Calculated properties

crystal & case & method & Si–H_LG distance (LG: leaving group) [Å] & modulus of the imaginary frequency ω_i [1/cm] & forming Si–O bond distance [Å] & angle between the incoming and leaving groups at the reaction center [deg] \\
\hline
transition state in the aqueous oxidation of the Si-H bond of Si-H at a corner of a ten-atom cage cut from silicon and capped with H, as on a (111) face (a cluster model of silicon) by peracetic acid with HF & 3 further explicit waters, etchant at 1 mol/L, its parts already together, one-step oxidation; at this point: Si-O forms, H-O forms, Si-H breaks, O-O breaks and 2 H transfers & B3LYP-D4/C-PCM & 1.558 & 580 & 1.887 & 60 \\